Task: estimate the HSE06 hybrid DFT result for MoCo₂NiSi₅ [Cm] (remark: doubtful).
Answer: calculated bandgap 0.34 eV